DFT results

crystal; system; method; remark; electronic energy of the triplet relative to the quintet [eV]
gaseous Nb(NMe2); name: (dimethylamido)niobium; r²SCAN-D4//ωB97X-D3(BJ); the triplet is spin-contaminated, so the true gap may differ much; 0.49
gaseous Ru(OMe)⁺; quintet, cation of: methoxoruthenium; r²SCAN-D4//ωB97X-D3(BJ); -; 0.35
gaseous FeOBr⁺; quintet, cation of: bromooxoiron; r²SCAN-D4//ωB97X-D3(BJ); the triplet is spin-contaminated, so the true gap may differ much; 0.66
gaseous MoHF2⁻; quintet, anion of: difluorohydridomolybdenum; ωB97M-V//ωB97X-D3(BJ); -; 0.36
gaseous Nb(OMe); name: methoxoniobium; ωB97M-V//ωB97X-D3(BJ); the triplet is spin-contaminated, so the true gap may differ much; 0.18
gaseous NiF3⁺; quintet, cation of: nickel trifluoride; ωB97M-V//ωB97X-D3(BJ); "the triplet is spin-contaminated, so the true gap may differ much; a ground state's spin is unsure"; 0.08
gaseous NbF; name: niobium monofluoride; r²SCAN-D4//ωB97X-D3(BJ); the triplet is spin-contaminated, so the true gap may differ much; 0.64
gaseous Fe(C4H6); name: (butadiene)iron; B2GP-PLYP-D3(BJ)//ωB97X-D3(BJ); the triplet is spin-contaminated, so the true gap may differ much; 0.29
gaseous CoI2⁺; quintet, cation of: cobalt diiodide; B2GP-PLYP-D3(BJ)//ωB97X-D3(BJ); "the triplet is spin-contaminated, so the true gap may differ much; a ground state's spin is unsure"; 0.54
gaseous IrCl2⁺; quintet, cation of: iridium dichloride; r²SCAN-D4//ωB97X-D3(BJ); -; 0.32
gaseous RuF5⁻; quintet, anion of: ruthenium pentafluoride; PBE0-D3(BJ)//ωB97X-D3(BJ); a ground state's spin is unsure; 0.19
gaseous ReO⁻; quintet, anion of: rhenium monoxide; B2GP-PLYP-D3(BJ)//ωB97X-D3(BJ); the triplet is spin-contaminated, so the true gap may differ much; 0.43
gaseous VMe2⁻; quintet, anion of: dimethylvanadium; ωB97M-V//ωB97X-D3(BJ); the triplet is spin-contaminated, so the true gap may differ much; 0.16
gaseous NbMe2⁻; quintet, anion of: dimethylniobium; r²SCAN-D4//ωB97X-D3(BJ); a ground state's spin is unsure; 0.35
gaseous Mo(dmae)2; name: bis(2-dimethylaminoethoxo)molybdenum; PBE0-D3(BJ)//ωB97X-D3(BJ); a ground state's spin is unsure; 0.32
gaseous MoCl2(OH)⁻; quintet, anion of: dichloro(hydroxo)molybdenum; r²SCAN-D4//ωB97X-D3(BJ); -; 0.57